Calculated properties

## bixbyite Y₂O₃, vanadium at the yttrium position, on the Y site with 6 O neighbours at a mean 2.28 Å, net spin 2 μB at charge 0 and 3 μB at charge -1
HISS results
remark: the host also self-traps holes; such values missed their lab check
vertical photoluminescence energy for hole capture at charge -1: 3.11 eV
vertical excitation energy from the VBM to the defect level, initial charge state 0: 5.92 eV

## ordered Hf₀.₅Zr₀.₅O₂ [Pc], gold at the hafnium position (AuHf), net spin 1 μB at charge -2 and 0 μB at charge -3
r²SCAN results
remark: it has rearranged away from the named sites; the host also self-traps holes; such energies were too low in their lab check
vertical photoluminescence energy for hole capture at charge -3: 1.05 eV
vertical excitation energy from the VBM to the defect level, initial charge state -2: 3.92 eV

## rutile TiO₂ [P4₂/mnm], titanium-site vacancy (VTi), net spin 2 μB at charge 0 and 1 μB at charge -1
r²SCAN results
remark: one charge is never the lowest (negative U); depends on the cell's size; such energies were too low in their lab check
photon energy of vertical emission on electron capture at charge 0, if radiative: 0.17 eV